Computed values

crystal; symmetry; functional; ΔEf [eV/atom]; experimental value
Nb3MgLiO6; #182; r²SCAN; -2.7; -
orthorhombic CuGeO3; Pmma; r2SCAN+U; -1.5; -
Nb3RbSe3; #11; r²SCAN; -1.0; -
BiTi; #129; r2SCAN+D4; -0.2; -
SrCu2Se6; Pnnm; r2SCAN+rVV10; -0.5; -
Ti4Hf3GeO16; #13; r²SCAN; -3.3; -
Ti4NbCN4; R3m; r²SCAN; -1.6; -
InCr(BO3)2; R-3; r2SCAN+U; -2.5; -
Ba3GaN3; P21/c; r²SCAN; -0.6; -
HfTi4N5; I4/m; r²SCAN; -1.9; -
Cs3AlBi2; P21/c; r2SCAN+rVV10; -0.5; -
Bi2InRh3; #174; rev-vdW-DF2; -0.1; -
Al2Ti2GeO9; C2/c; r²SCAN; -2.9; -
VCsN2; #71; r²SCAN; -0.8; -
AlYLi2S4; #121; r²SCAN; -1.7; -
AgGeSbO5; Pna21; r2SCAN+rVV10; -1.4; -
HfB (hafnium monoboride); #63; r²SCAN; -0.8; HfB (phase not stated): formation enthalpy = -47 kcal/mol (298 K)
MoB2; R-3m; PBEsol; -0.4; MoB2 (hexagonal, P6/mmm): formation enthalpy = -96.2 kJ/mol (298 K)
orthorhombic lithium superoxide; -; HSE06; -0.9; -
SrMn2O3; Cmc21; r2SCAN+U; -2.3; -
Re6OsIr; P-6m2; r²SCAN; -0.1; -
Al2Pd5Hf; #139; r²SCAN; -0.9; -
Zn7O6S; C2; r²SCAN; -1.5; -
ordered Hf0.5Ti0.5V2; #216; r²SCAN; 0.1; -
ordered Ga0.5Al0.5Sb; #160; r2SCAN+rVV10; -0.2; -
PdCa2Si; #11; r²SCAN; -0.7; -
ScGeSe3; R-3; r²SCAN; -1.1; -
ordered ScIn0.5Ga0.5HfN; #156; r²SCAN; -1.3; -
Cd3V2O8 (cadmium orthovanadate); #14; r²SCAN; -2.0; -
V2RhIn5Zn4O18; #12; HSE06; -1.7; -
ordered NaIn0.5Al0.5Te2; #82; r2SCAN+rVV10; -0.8; -
Sc8Ni2N8H; #12; r²SCAN; -1.8; -